{"compound": "NaAs", "space_group": "P4/mmm", "method": "HSE06", "calculated bandgap [eV]": 0.00}
{"compound": "K4P3", "space_group": "Cmcm, #63", "system": "with the lattice vectors of K4As3", "method": "PBE", "mean nearest-neighbour distance [Å]": 2.901, "average distance from the P site to its first coordination shell [Å]": 2.203}